When a (100) slab of ZrTi4N5 (space group C2/m, monoclinic) (thickness t = 17.5 Å) is calculated with GGA-PBEsol, the density of states N(E) averaged over approximately EF ± 0.2 eV is 0.397 states/eV per atom.